Relaxed structures from a DFT study of these cases:
- C on Si's site with added H near the interface of HfO2 on Si(001)
- C on Si's site near the interface of HfO2 on Si(001)

They can include metastable forms and reference structures, such as a clean host or a free molecule. Learned potentials proposed many of the starting structures, and made any amorphous part.

A periodic cell (CH5Hf39O90Si103, charge -1), relaxed in r2SCAN:
238
Lattice="10.8885 0 0 0 10.8885 0 -0.3885 -0.5417 31.6355" pbc="T T T"
O 1.317 9.337 0.156
O 1.187 4.147 0.277
Si 7.627 8.383 0.39
Si 0.153 10.474 0.402
Si 5.349 10.712 0.432
Si 2.4 3.072 0.553
Si 7.43 3.172 0.747
Si 5.821 4.97 0.724
Si 10.861 5.187 0.655
Si 2.379 8.214 0.704
Si 1.226 1.309 1.687
Si 9.316 9.477 1.705
Si 6.518 1.335 1.862
Si 9.292 4.024 1.93
Si 3.969 4.104 1.942
Si 6.682 6.792 1.901
Si 3.915 9.502 1.888
Si 1.125 6.743 1.988
Si 7.999 -0.022 3.129
Si 2.539 0.014 3.197
Si 10.712 2.599 3.155
Si 5.268 8.119 3.238
Si 10.614 8.149 3.228
Si 5.204 2.658 3.316
Si 2.576 5.438 3.291
Si 8.039 5.469 3.308
Si 1.176 4.009 4.545
Si 6.65 9.507 4.543
Si 9.344 1.303 4.563
Si 6.622 4.068 4.609
Si 3.9 6.804 4.646
Si 1.146 9.522 4.553
Si 3.855 1.309 4.664
Si 9.364 6.798 4.685
Si 5.274 -0.066 5.949
Si 8.003 2.688 5.943
Si 10.683 -0.035 5.959
Si 2.491 2.69 5.987
Si 5.258 5.424 5.991
Si 10.753 5.391 5.956
Si 2.51 8.163 5.957
Si 7.966 8.17 5.976
Si 1.127 1.334 7.35
Si 6.63 1.311 7.302
Si 9.383 4.042 7.315
Si 3.868 4.058 7.331
Si 1.198 6.761 7.344
Si 6.609 6.82 7.343
Si 3.903 9.476 7.333
Si 9.328 9.508 7.351
Si 5.246 2.669 8.638
Si 8.011 5.434 8.621
Si 2.53 -0.033 8.656
Si 7.982 -0.008 8.723
Si 2.568 5.433 8.742
Si 10.694 8.124 8.686
Si 10.682 2.686 8.756
Si 5.219 8.114 8.757
Si 6.639 4.061 9.913
Si 3.873 1.319 10.034
Si 1.189 9.49 10.025
Si 9.269 1.378 10.145
Si 1.212 4.046 10.099
Si 9.341 6.756 10.058
Si 6.584 9.535 10.083
Si 3.967 6.683 10.186
Si 10.727 -0.006 11.35
Si 10.724 5.409 11.436
Si 2.555 8.129 11.375
Si 7.932 8.114 11.389
Si 5.212 0.028 11.469
Si 2.596 2.676 11.477
Si 7.838 2.843 11.497
Si 5.455 5.199 11.569
H 6.677 4.163 12.413
Si 9.319 9.53 12.621
Si 1.181 1.315 12.793
Si 6.362 1.609 12.847
Si 9.356 4.07 12.815
Si 1.26 6.748 12.755
Si 6.616 6.771 12.838
Si 3.851 9.49 12.793
Si 4.104 3.826 12.941
Si 7.904 0.126 13.812
Si 10.668 8.137 13.988
C 5.213 2.658 14.114
Si 2.703 5.341 14.116
Si 2.576 0.025 14.185
Si -0.127 2.729 14.161
Si 7.906 5.312 14.186
Si 5.191 8.107 14.151
Si 6.678 9.599 15.151
Si 9.233 1.333 15.301
Si 4.13 1.504 15.35
Si 6.343 3.798 15.345
Si 9.412 6.713 15.431
Si 1.141 9.448 15.435
Si 1.292 4.093 15.528
Si 3.917 6.717 15.656
Si 8.111 8.343 16.421
Si 10.321 -0.282 16.541
Si 5.547 0.042 16.687
Si 7.597 2.309 16.687
Si 0.326 5.881 16.712
Si 1.973 7.625 16.658
Si 2.92 2.95 16.827
Si 5.114 5.117 17.051
O 9.181 9.483 17.196
O 6.953 7.691 17.327
O 6.659 1.091 17.352
O 3.967 4.004 17.642
H 8.187 3.083 17.815
O 4.907 9.981 17.893
O 10.571 0.433 18.012
H 2.131 8.04 18.071
O 2.355 2.166 18.153
O 0.015 5.438 18.242
O 5.821 5.644 18.442
Hf 5.967 8.028 19.015
Hf 9.229 10.234 19.287
Hf 0.996 1.392 19.413
O 7.708 8.998 19.404
O 3.91 7.892 19.545
O 1.659 10.284 19.528
Hf 3.669 10.019 19.652
O 10.591 2.846 19.758
O 8.599 6.159 19.838
O 8.095 0.908 19.862
O 4.319 1.073 19.941
O 5.98 2.997 20.023
Hf 10.135 4.863 19.954
Hf 3.947 3.181 20.159
O 10.104 8.746 20.302
Hf 6.833 4.951 20.371
O 2.477 4.562 20.454
O 8.509 3.778 20.616
O 5.484 9.73 20.57
Hf 6.254 0.906 20.745
O 6.514 7.108 20.682
O 10.49 0.382 20.766
O 2.088 1.985 21.026
O 4.817 5.065 20.995
Hf 3.339 6.625 21.105
Hf 8.377 7.838 21.141
Hf 9.219 2.018 21.349
O 0.358 5.285 21.54
Hf 0.862 9.589 21.459
O 1.526 7.654 21.562
O 2.955 10.079 21.609
O 7.601 9.918 21.88
O 7.325 1.946 22.16
O 4.04 2.904 22.21
Hf 1.678 3.812 22.258
O 4.436 7.673 22.292
O 6.902 4.972 22.448
O 9.15 6.363 22.409
O -0.217 2.83 22.539
O 5.252 0.485 22.617
Hf 3.208 0.882 22.701
Hf 5.691 9.134 22.734
O 3.05 5.444 22.91
O 10.194 8.75 22.853
Hf 0.173 6.775 22.989
O 1.081 -0.237 23.246
Hf 5.034 4.538 23.181
O 7.406 7.966 23.209
O 9.224 0.773 23.393
O 2.046 2.262 23.656
Hf 8.62 9.759 23.695
Hf 7.837 6.013 23.991
Hf 0.216 1.488 24.07
Hf 6.801 1.499 24.07
O 0.879 5.05 24.051
O 1.657 7.736 24.332
O 6.012 3.26 24.352
O 6.664 10.367 24.424
O 3.321 -0.241 24.462
O 5.731 5.995 24.497
O 4.973 8.593 24.735
O 9.949 6.663 24.829
Hf 2.634 5.992 24.933
O 3.674 4.237 25.08
O 8.553 4.43 25.202
Hf 1.673 9.59 25.242
O 0.259 2.869 25.527
O 5.137 1.36 25.579
O 8.859 9.624 25.689
O 0.743 0.414 25.781
O 7.999 1.523 25.756
Hf 10.526 4.814 25.757
O 7.66 7.057 25.815
Hf 4.8 10.289 25.87
Hf 5.685 7.264 26.082
Hf 4.377 2.998 26.411
O 1.424 5.667 26.537
O 3.673 6.835 26.479
Hf 9.423 7.782 26.553
O 0.356 8.725 26.707
Hf 7.806 3.293 26.837
O 3.067 9.503 26.764
O 5.944 4.183 26.888
O 6.234 9.203 27.037
Hf 8.018 -0.133 27.301
Hf 0.486 1.833 27.349
O 2.512 2.698 27.346
O 9.785 3.391 27.346
O 9.902 6.002 27.501
O 4.509 0.332 27.928
O 9.83 0.5 27.853
O 7.111 1.703 28.016
Hf 2.35 6.671 28.109
O 6.13 6.733 28.102
O 8.91 8.904 28.203
O 1.444 0.226 28.542
O 7.835 4.329 28.733
O 3.686 5.286 28.671
Hf -0.061 9.727 28.687
O 4.742 2.951 28.768
Hf 3.134 9.938 28.788
Hf 5.864 4.889 28.88
Hf 10.098 4.634 29.016
O 1.649 8.468 28.98
O 0.534 2.98 29.087
O 6.944 -0.448 29.181
Hf 2.508 3.623 29.165
O 1.211 5.373 29.174
O 4.379 8.438 29.224
Hf 6.364 8.477 29.176
Hf 5.649 1.166 29.278
O 7.48 7.361 30.494
O 10.217 10.24 30.513
O 4.433 -0.033 30.638
O 2.774 2.437 30.75
O 5.368 4.86 30.796
H 7.239 2.282 30.898
O 9.78 5.117 30.91
H 2.645 6.991 31.184
O 6.078 9.021 31.578

A periodic cell (CH5Hf39O90Si103, charge -1), relaxed in r2SCAN:
238
Lattice="10.8885 0 0 0 10.8885 0 -0.3885 -0.5417 31.6355" pbc="T T T"
O 1.32 9.338 0.155
O 1.19 4.151 0.277
Si 7.63 8.385 0.39
Si 0.157 10.476 0.401
Si 5.352 10.715 0.431
Si 2.403 3.075 0.554
Si 7.431 3.174 0.747
Si 5.822 4.973 0.723
Si 10.863 5.189 0.655
Si 2.381 8.216 0.704
Si 1.228 1.311 1.686
Si 9.319 9.48 1.705
Si 6.519 1.338 1.862
Si 9.293 4.027 1.929
Si 3.97 4.107 1.942
Si 6.684 6.795 1.9
Si 3.918 9.505 1.887
Si 1.126 6.746 1.988
Si 8.002 -0.018 3.128
Si 2.541 0.016 3.196
Si 10.713 2.602 3.153
Si 5.271 8.123 3.238
Si 10.616 8.153 3.229
Si 5.206 2.661 3.317
Si 2.577 5.441 3.291
Si 8.04 5.472 3.308
Si 1.175 4.012 4.545
Si 6.652 9.512 4.542
Si 9.346 1.306 4.563
Si 6.624 4.071 4.609
Si 3.902 6.807 4.645
Si 1.148 9.526 4.553
Si 3.856 1.312 4.664
Si 9.365 6.801 4.684
Si 5.277 -0.06 5.95
Si 8.006 2.692 5.943
Si 10.685 -0.032 5.96
Si 2.489 2.692 5.985
Si 5.26 5.428 5.989
Si 10.751 5.393 5.956
Si 2.512 8.167 5.955
Si 7.97 8.176 5.975
Si 6.635 1.315 7.304
Si 9.385 4.043 7.319
Si 3.87 4.059 7.326
Si 1.197 6.766 7.34
Si 6.614 6.824 7.34
Si 3.904 9.483 7.331
Si 1.126 1.339 7.352
Si 9.329 9.515 7.353
Si 5.247 2.674 8.635
Si 8.011 5.438 8.621
Si 2.533 -0.027 8.655
Si 7.991 0.003 8.729
Si 2.562 5.429 8.733
Si 5.229 8.125 8.75
Si 10.696 8.129 8.685
Si 10.676 2.683 8.764
Si 6.625 4.079 9.912
Si 3.878 1.322 10.033
Si 1.191 9.497 10.023
Si 1.213 4.045 10.098
Si 9.345 6.759 10.057
Si 6.592 9.541 10.083
Si 9.252 1.4 10.168
Si 3.948 6.706 10.163
Si 10.726 0.004 11.343
Si 10.733 5.414 11.435
Si 2.553 8.141 11.38
Si 7.937 8.115 11.388
Si 5.217 0.03 11.467
Si 2.603 2.68 11.476
Si 7.798 2.91 11.544
Si 5.399 5.253 11.518
H 6.776 4.124 12.403
Si 9.327 9.531 12.617
Si 1.191 1.313 12.79
Si 9.384 4.076 12.829
Si 1.267 6.751 12.756
Si 6.619 6.756 12.824
Si 3.861 9.491 12.794
Si 6.362 1.605 12.854
Si 4.119 3.835 12.931
Si 7.913 0.128 13.807
Si 10.674 8.14 13.987
C 5.218 2.665 14.113
Si 2.716 5.344 14.113
Si 5.203 8.101 14.145
Si 2.585 0.027 14.184
Si -0.107 2.726 14.165
Si 7.916 5.312 14.182
Si 6.686 9.6 15.144
Si 9.242 1.335 15.296
Si 4.135 1.511 15.347
Si 6.353 3.802 15.343
Si 9.415 6.72 15.431
Si 1.147 9.45 15.433
Si 1.305 4.096 15.527
Si 3.926 6.719 15.656
Si 8.115 8.349 16.421
Si 10.328 -0.28 16.539
Si 5.553 0.044 16.68
Si 7.606 2.31 16.682
Si 0.331 5.883 16.708
Si 1.98 7.627 16.656
Si 2.929 2.955 16.828
Si 5.125 5.119 17.051
O 9.187 9.488 17.196
O 6.669 1.09 17.345
O 6.956 7.696 17.325
O 3.98 4.005 17.644
H 8.196 3.082 17.813
O 4.911 9.987 17.888
O 10.579 0.436 18.01
H 2.139 8.038 18.07
O 2.364 2.171 18.154
O 0.023 5.438 18.237
O 5.831 5.649 18.442
Hf 5.974 8.03 19.016
Hf 9.236 10.237 19.285
Hf 1.003 1.394 19.412
O 7.715 9.001 19.403
O 3.915 7.894 19.543
O 1.666 10.287 19.525
Hf 3.675 10.022 19.648
O 10.597 2.848 19.756
O 8.606 6.162 19.835
O 8.102 0.91 19.86
O 4.326 1.076 19.941
O 5.986 3 20.022
Hf 10.141 4.865 19.951
Hf 3.953 3.184 20.156
O 10.111 8.749 20.299
Hf 6.84 4.954 20.37
O 2.483 4.564 20.453
O 8.516 3.78 20.614
O 5.491 9.732 20.567
Hf 6.261 0.909 20.743
O 6.522 7.111 20.683
O 10.497 0.385 20.764
O 2.094 1.987 21.025
O 4.823 5.068 20.993
Hf 3.345 6.627 21.103
Hf 8.385 7.841 21.14
Hf 9.225 2.021 21.347
O 0.363 5.287 21.537
Hf 0.868 9.591 21.457
O 1.532 7.656 21.561
O 2.96 10.082 21.606
O 7.606 9.921 21.879
O 7.331 1.948 22.157
O 4.045 2.906 22.208
Hf 1.684 3.814 22.256
O 4.441 7.675 22.29
O 6.907 4.974 22.446
O 9.155 6.364 22.407
O -0.211 2.832 22.538
O 5.259 0.487 22.615
Hf 3.215 0.885 22.698
Hf 5.697 9.136 22.732
O 10.197 8.751 22.849
O 3.055 5.446 22.908
Hf 0.178 6.777 22.987
O 1.085 -0.238 23.246
Hf 5.04 4.54 23.179
O 7.411 7.969 23.209
O 9.229 0.776 23.393
O 2.052 2.263 23.654
Hf 8.625 9.761 23.694
O 0.883 5.051 24.049
Hf 7.842 6.015 23.99
Hf 0.222 1.489 24.068
Hf 6.807 1.502 24.067
O 6.022 3.264 24.348
O 1.661 7.737 24.331
O 6.669 10.369 24.424
O 3.326 -0.24 24.459
O 5.735 5.997 24.495
O 4.977 8.595 24.733
O 9.953 6.664 24.827
Hf 2.638 5.993 24.932
O 3.679 4.238 25.079
O 8.557 4.432 25.2
Hf 1.678 9.592 25.239
O 0.263 2.87 25.525
O 5.139 1.364 25.576
O 8.863 9.626 25.688
O 0.749 0.416 25.78
O 8.002 1.524 25.755
Hf 10.53 4.816 25.755
O 7.665 7.059 25.814
Hf 4.806 10.292 25.866
Hf 5.689 7.265 26.081
Hf 4.378 2.999 26.412
O 1.428 5.668 26.534
O 3.677 6.837 26.478
Hf 9.427 7.784 26.552
O 0.36 8.727 26.705
Hf 7.809 3.295 26.835
O 3.072 9.505 26.761
O 5.947 4.183 26.887
O 6.238 9.205 27.035
Hf 8.021 -0.131 27.3
Hf 0.489 1.835 27.348
O 2.514 2.7 27.347
O 9.788 3.392 27.344
O 9.906 6.004 27.5
O 4.513 0.335 27.925
O 9.834 0.502 27.851
O 7.116 1.705 28.015
Hf 2.352 6.672 28.107
O 6.133 6.734 28.101
O 8.915 8.905 28.201
O 1.448 0.228 28.54
O 7.838 4.332 28.732
O 3.688 5.288 28.67
Hf -0.057 9.728 28.686
O 4.745 2.952 28.768
Hf 3.138 9.94 28.784
Hf 5.867 4.891 28.879
Hf 10.099 4.635 29.014
O 1.653 8.469 28.977
O 0.536 2.982 29.087
O 6.949 -0.446 29.179
Hf 2.51 3.626 29.165
O 1.213 5.375 29.173
O 4.384 8.442 29.224
Hf 6.368 8.479 29.174
Hf 5.653 1.168 29.276
O 7.483 7.364 30.494
O 10.221 10.24 30.511
O 4.438 -0.029 30.637
O 2.776 2.441 30.75
O 5.371 4.862 30.795
H 7.24 2.284 30.898
O 9.783 5.12 30.908
H 2.644 6.988 31.186
O 6.081 9.024 31.578

A periodic cell (CH5Hf39O90Si103, charge -1), relaxed in r2SCAN:
238
Lattice="10.8885 0 0 0 10.8885 0 -0.3885 -0.5417 31.6355" pbc="T T T"
O 1.308 9.309 0.154
O 1.177 4.119 0.274
Si 7.626 8.366 0.375
Si 0.153 10.455 0.391
Si 5.355 10.704 0.421
Si 2.399 3.051 0.531
Si 10.858 5.166 0.646
Si 7.43 3.153 0.74
Si 5.817 4.951 0.717
Si 2.381 8.191 0.686
Si 1.228 1.287 1.671
Si 9.315 9.454 1.69
Si 6.521 1.313 1.855
Si 9.291 4.003 1.922
Si 3.965 4.075 1.927
Si 6.683 6.773 1.889
Si 3.918 9.481 1.868
Si 1.129 6.718 1.973
Si 7.997 -0.05 3.115
Si 10.712 2.573 3.142
Si 2.537 -0.014 3.175
Si 5.265 8.097 3.224
Si 10.612 8.123 3.204
Si 5.198 2.628 3.297
Si 2.572 5.407 3.276
Si 8.034 5.444 3.295
Si 9.34 1.274 4.543
Si 1.175 3.98 4.537
Si 1.143 9.493 4.526
Si 6.648 9.482 4.534
Si 3.851 1.278 4.644
Si 6.614 4.035 4.583
Si 3.899 6.771 4.624
Si 9.365 6.774 4.662
Si 5.268 -0.087 5.935
Si 10.677 -0.07 5.93
Si 7.99 2.656 5.916
Si 10.74 5.363 5.937
Si 2.502 8.129 5.924
Si 2.495 2.655 5.974
Si 5.251 5.383 5.965
Si 7.965 8.134 5.958
Si 1.12 1.295 7.317
Si 6.62 1.294 7.293
Si 3.88 4.016 7.325
Si 9.354 4.016 7.287
Si 1.187 6.737 7.316
Si 6.616 6.758 7.311
Si 3.892 9.442 7.296
Si 9.332 9.472 7.328
Si 2.514 -0.078 8.619
Si 7.999 5.391 8.634
Si 7.964 -0.058 8.688
Si 5.257 2.646 8.668
Si 10.669 2.666 8.698
Si 2.535 5.378 8.703
Si 5.233 8.073 8.688
Si 10.689 8.088 8.671
Si 3.852 1.264 9.991
Si 6.643 4.042 9.992
Si 9.343 6.718 10.047
Si 1.183 9.455 10.006
Si 6.59 9.451 10.039
Si 9.287 1.327 10.069
Si 1.164 4.013 10.069
Si 3.918 6.69 10.094
Si 10.713 -0.04 11.34
Si 5.188 -0.082 11.371
Si 2.537 2.619 11.397
Si 7.914 2.709 11.438
Si 5.284 5.279 11.449
Si 10.695 5.368 11.447
Si 7.926 8.044 11.383
Si 2.538 8.092 11.38
Si 9.304 9.494 12.601
Si 6.34 1.46 12.709
Si 1.161 1.289 12.779
Si 4.035 3.758 12.817
Si 9.319 4.034 12.845
Si 1.258 6.703 12.76
Si 6.618 6.659 12.822
Si 3.858 9.44 12.785
Si 7.883 0.075 13.791
C 5.106 2.469 13.844
Si -0.162 8.184 13.966
Si 2.724 5.281 14.099
Si 5.216 8.042 14.129
Si 2.576 0.003 14.165
Si -0.132 2.695 14.18
Si 7.988 5.361 14.28
H 5.776 3.118 14.435
Si 6.671 9.559 15.151
Si 9.194 1.304 15.268
Si 4.124 1.475 15.267
Si 9.485 6.79 15.388
Si 1.18 9.452 15.43
Si 1.317 4.071 15.54
Si 3.973 6.641 15.623
Si 7.267 4.463 16.339
Si 8.115 8.336 16.439
Si 10.332 -0.281 16.51
Si 5.528 0.05 16.644
Si 2.033 7.599 16.601
Si 0.35 5.889 16.678
Si 3.025 2.984 16.814
Si 7.733 2.261 16.864
Si 5.241 5.233 17.188
O 9.193 9.492 17.185
O 6.614 1.093 17.33
O 6.96 7.71 17.365
O 4.108 4.012 17.621
O 4.85 10.025 17.854
O 10.603 0.454 17.969
H 2.228 7.996 18.014
O 2.436 2.211 18.146
H 8.57 2.385 18.073
O 0.039 5.502 18.222
O 5.608 5.891 18.668
Hf 5.97 8.041 19.079
Hf 9.251 10.262 19.261
Hf 1.019 1.439 19.376
O 7.74 9.018 19.421
O 1.674 10.332 19.501
O 3.889 7.971 19.588
Hf 3.676 10.069 19.628
O 10.609 2.888 19.74
O 8.101 0.902 19.898
Hf 10.119 4.905 19.911
O 8.583 6.212 19.858
O 4.348 1.121 19.965
O 6.005 3.077 20.011
Hf 3.981 3.222 20.158
O 10.143 8.786 20.266
O 2.511 4.606 20.443
Hf 6.845 5.013 20.444
O 8.518 3.813 20.615
O 5.496 9.772 20.561
O 10.515 0.427 20.739
Hf 6.263 0.923 20.763
O 6.534 7.202 20.802
O 2.099 2.029 21.003
O 4.833 5.101 21.084
Hf 3.337 6.655 21.106
Hf 8.424 7.903 21.169
Hf 9.225 2.053 21.336
Hf 0.871 9.623 21.437
O 0.351 5.306 21.502
O 1.522 7.68 21.564
O 2.943 10.128 21.594
O 7.603 9.934 21.899
O 7.328 1.983 22.167
O 4.067 2.911 22.212
Hf 1.669 3.835 22.226
O 4.402 7.71 22.319
O 9.146 6.371 22.414
O -0.213 2.853 22.531
O 6.92 4.96 22.494
O 5.267 0.492 22.631
Hf 3.228 0.91 22.689
Hf 5.711 9.124 22.727
O 10.157 8.756 22.801
O 3.029 5.462 22.91
Hf 0.167 6.79 22.972
Hf 5.021 4.555 23.204
O 1.057 -0.243 23.256
O 7.432 7.998 23.266
O 9.228 0.802 23.389
O 2.048 2.282 23.631
Hf 8.625 9.789 23.71
O 0.862 5.07 24.037
Hf 7.844 6.04 24.006
Hf 0.222 1.507 24.056
Hf 6.801 1.521 24.071
O 1.638 7.757 24.328
O 6 3.275 24.396
O 6.676 10.394 24.443
O 3.317 -0.222 24.454
O 5.73 6.022 24.499
O 4.984 8.612 24.733
O 9.944 6.686 24.829
Hf 2.619 6.017 24.922
O 3.668 4.264 25.07
O 8.555 4.445 25.205
Hf 1.672 9.613 25.228
O 0.262 2.885 25.519
O 5.132 1.369 25.578
Hf 10.525 4.827 25.747
O 8.867 9.636 25.699
O 0.743 0.432 25.777
O 8.004 1.539 25.757
O 7.659 7.054 25.851
Hf 4.804 10.303 25.859
Hf 5.681 7.279 26.085
Hf 4.389 3.023 26.388
O 1.42 5.676 26.53
O 3.665 6.852 26.472
Hf 9.422 7.791 26.558
O 0.357 8.741 26.712
Hf 7.806 3.308 26.832
O 3.07 9.514 26.754
O 5.946 4.207 26.892
O 6.234 9.216 27.041
Hf 8.017 -0.117 27.3
Hf 0.488 1.847 27.338
O 2.518 2.713 27.329
O 9.785 3.399 27.342
O 9.909 6.012 27.503
O 4.512 0.341 27.924
O 9.831 0.514 27.851
O 7.109 1.718 28.014
Hf 2.343 6.678 28.1
O 6.117 6.746 28.106
O 8.908 8.916 28.207
O 1.447 0.238 28.535
O 7.836 4.342 28.733
O 3.686 5.301 28.666
Hf -0.058 9.737 28.67
O 4.74 2.964 28.762
Hf 3.134 9.946 28.768
Hf 5.866 4.902 28.877
Hf 10.101 4.639 29.007
O 1.654 8.475 28.977
O 0.541 2.989 29.078
Hf 2.518 3.63 29.147
O 6.948 -0.432 29.183
O 1.212 5.378 29.173
O 4.388 8.463 29.235
Hf 6.369 8.492 29.167
Hf 5.646 1.178 29.269
O 7.478 7.349 30.482
O 10.222 10.233 30.507
O 4.443 -0.018 30.645
O 2.774 2.431 30.732
O 5.357 4.848 30.796
H 7.247 2.265 30.895
O 9.776 5.107 30.908
H 2.642 6.968 31.167
O 6.085 9.013 31.575

A periodic cell (CH5Hf39O90Si103, net moment 1 μB), relaxed in r2SCAN:
238
Lattice="10.8885 0 0 0 10.8885 0 -0.3885 -0.5417 31.6355" pbc="T T T"
O 1.339 9.332 0.168
O 1.201 4.138 0.288
Si 7.643 8.378 0.391
Si 0.17 10.465 0.404
Si 5.372 10.713 0.439
Si 2.416 3.063 0.552
Si 5.84 4.961 0.727
Si 10.874 5.178 0.658
Si 2.401 8.207 0.705
Si 7.454 3.165 0.755
Si 1.243 1.301 1.689
Si 9.335 9.467 1.708
Si 6.541 1.329 1.872
Si 9.312 4.017 1.942
Si 3.987 4.091 1.943
Si 6.702 6.785 1.904
Si 3.938 9.494 1.891
Si 1.145 6.734 1.986
Si 8.021 -0.032 3.133
Si 2.557 0.004 3.195
Si 10.735 2.591 3.164
Si 5.289 8.112 3.244
Si 10.634 8.14 3.225
Si 5.224 2.648 3.318
Si 2.595 5.426 3.29
Si 8.055 5.461 3.314
Si 1.165 9.511 4.549
Si 9.362 1.293 4.566
Si 1.202 3.999 4.556
Si 6.64 4.056 4.61
Si 3.921 6.789 4.646
Si 6.671 9.501 4.553
Si 3.876 1.298 4.661
Si 9.386 6.791 4.682
Si 8.019 2.676 5.946
Si 2.529 8.151 5.949
Si 5.295 -0.063 5.955
Si 10.702 -0.047 5.955
Si 2.527 2.679 5.995
Si 5.276 5.406 5.993
Si 10.766 5.381 5.956
Si 7.989 8.156 5.978
Si 1.154 1.319 7.337
Si 6.643 1.319 7.322
Si 9.388 4.037 7.316
Si 1.21 6.757 7.335
Si 6.636 6.791 7.339
Si 3.916 9.473 7.32
Si 9.35 9.496 7.348
Si 3.912 4.035 7.356
Si 2.55 -0.042 8.651
Si 7.986 -0.035 8.716
Si 5.287 2.665 8.713
Si 10.72 2.692 8.729
Si 2.563 5.402 8.724
Si 8.022 5.414 8.651
Si 5.255 8.114 8.721
Si 10.713 8.116 8.685
Si 3.886 1.286 10.05
Si 6.681 4.067 10.024
Si 1.213 9.479 10.015
Si 9.345 1.329 10.085
Si 1.222 4.033 10.111
Si 3.935 6.725 10.111
Si 9.366 6.746 10.054
Si 6.611 9.492 10.088
Si -0.126 -0.028 11.366
Si 8.016 2.735 11.446
Si 10.736 5.409 11.44
Si 2.549 8.123 11.398
Si 7.955 8.077 11.393
Si 5.217 -0.056 11.466
Si 2.607 2.664 11.484
Si 5.306 5.327 11.466
H 5.322 2.638 11.728
Si 9.317 9.526 12.614
Si 6.194 1.773 12.7
Si 1.185 1.326 12.806
Si 9.366 4.076 12.825
Si 1.26 6.74 12.773
Si 6.609 6.729 12.823
Si 3.854 9.467 12.817
Si 4.121 3.84 12.919
Si 7.896 0.144 13.752
Si 10.676 8.156 13.988
Si 2.703 5.351 14.125
Si 2.592 0.044 14.198
Si -0.126 2.741 14.183
C 5.211 2.736 14.177
Si 7.91 5.315 14.216
Si 5.193 8.072 14.165
Si 6.632 9.651 15.101
Si 9.196 1.354 15.272
Si 4.125 1.56 15.369
Si 6.339 3.832 15.404
Si 9.396 6.752 15.423
Si 1.133 9.476 15.438
Si 1.278 4.122 15.539
Si 3.89 6.733 15.678
Si 8.073 8.393 16.396
Si 10.294 -0.257 16.528
Si 5.518 0.075 16.681
Si 7.597 2.318 16.707
Si 0.301 5.904 16.724
Si 1.949 7.655 16.676
Si 2.903 2.986 16.848
Si 5.099 5.159 17.077
O 9.155 9.505 17.165
O 6.661 1.089 17.344
O 6.89 7.762 17.273
O 3.958 4.038 17.649
H 8.231 3.05 17.836
O 4.861 10.013 17.86
O 10.547 0.45 17.996
H 2.108 8.068 18.088
O 2.343 2.188 18.159
O -0.009 5.449 18.243
O 5.812 5.703 18.453
Hf 5.963 8.015 19.034
Hf 9.22 10.238 19.285
Hf 0.987 1.399 19.42
O 7.717 8.978 19.385
O 3.905 7.894 19.538
O 1.648 10.293 19.512
Hf 3.66 10.025 19.642
O 10.576 2.849 19.754
O 8.582 6.154 19.83
O 8.084 0.905 19.86
O 4.315 1.078 19.937
O 5.978 3.007 20.012
Hf 10.119 4.863 19.967
Hf 3.944 3.184 20.179
O 10.107 8.748 20.285
Hf 6.833 4.952 20.4
O 2.474 4.564 20.459
O 5.488 9.729 20.541
O 8.504 3.777 20.638
Hf 6.243 0.905 20.744
O 6.515 7.116 20.707
O 10.481 0.383 20.759
O 2.081 1.987 21.026
O 4.813 5.067 21.004
Hf 3.329 6.624 21.108
Hf 8.386 7.846 21.149
Hf 9.21 2.011 21.36
O 0.354 5.283 21.54
Hf 0.856 9.586 21.452
O 1.519 7.652 21.559
O 2.944 10.079 21.595
O 7.607 9.899 21.865
O 7.311 1.94 22.162
O 4.042 2.894 22.217
Hf 1.669 3.811 22.265
O 4.423 7.68 22.29
O 9.143 6.353 22.4
O -0.223 2.827 22.539
O 6.897 4.96 22.461
O 5.244 0.464 22.609
Hf 3.201 0.869 22.705
Hf 5.694 9.124 22.731
O 10.18 8.741 22.832
O 3.044 5.446 22.91
Hf 0.166 6.772 22.989
O 1.074 -0.245 23.242
Hf 5.025 4.536 23.195
O 7.411 7.965 23.22
O 9.221 0.772 23.382
O 2.041 2.256 23.654
Hf 8.617 9.758 23.698
O 0.874 5.045 24.05
Hf 7.837 6.011 23.997
Hf 0.212 1.483 24.071
Hf 6.795 1.498 24.077
O 1.646 7.734 24.33
O 5.999 3.256 24.368
O 6.669 10.364 24.414
O 3.315 -0.251 24.461
O 5.729 5.995 24.498
O 4.977 8.589 24.731
O 9.942 6.66 24.825
Hf 2.627 5.993 24.935
O 3.669 4.238 25.076
O 8.55 4.424 25.201
Hf 1.668 9.585 25.245
O 0.256 2.863 25.527
O 5.134 1.348 25.577
O 8.864 9.62 25.688
O 0.739 0.407 25.78
O 7.999 1.52 25.752
Hf 10.522 4.807 25.756
O 7.658 7.049 25.823
Hf 4.798 10.28 25.869
Hf 5.683 7.259 26.086
Hf 4.381 2.997 26.402
O 1.419 5.66 26.535
O 3.669 6.831 26.48
Hf 9.419 7.776 26.556
O 0.356 8.717 26.714
Hf 7.804 3.292 26.84
O 3.068 9.494 26.764
O 5.942 4.185 26.889
O 6.235 9.2 27.034
Hf 8.019 -0.133 27.3
Hf 0.488 1.829 27.35
O 2.514 2.696 27.341
O 9.784 3.385 27.347
O 9.901 5.996 27.502
O 4.508 0.327 27.928
O 9.831 0.495 27.855
O 7.111 1.702 28.012
Hf 2.339 6.661 28.108
O 6.126 6.732 28.106
O 8.906 8.899 28.204
O 1.445 0.22 28.541
O 7.833 4.327 28.735
O 3.683 5.287 28.678
Hf -0.06 9.721 28.684
O 4.741 2.949 28.765
Hf 3.135 9.929 28.783
Hf 5.861 4.887 28.88
Hf 10.095 4.626 29.016
O 1.654 8.459 28.982
O 0.535 2.973 29.088
O 6.949 -0.446 29.177
Hf 2.511 3.617 29.161
O 1.206 5.365 29.176
O 4.399 8.457 29.245
Hf 6.38 8.477 29.174
Hf 5.647 1.163 29.273
O 7.492 7.357 30.497
O 10.228 10.225 30.518
O 4.457 -0.019 30.658
O 2.783 2.43 30.748
O 5.378 4.848 30.802
H 7.274 2.273 30.912
O 9.785 5.102 30.917
H 2.665 6.982 31.187
O 6.101 9.023 31.593
